Computed values

With HSE06, we obtain for Cd5S3Se2 (I-4m2) (+2% uniaxial strain along [001], other dimensions held) a lowest optical phonon frequency at Γ (imaginary shown as negative) of 39.63 cm-1.
Calculations on GaBiSe₄ (Cmmm, orthorhombic) with HSE06 (remark: doubtful: it relaxed to a cell whose proportions differ from the given one's by over 8%) yield a computed band gap E_g of 0.00 eV.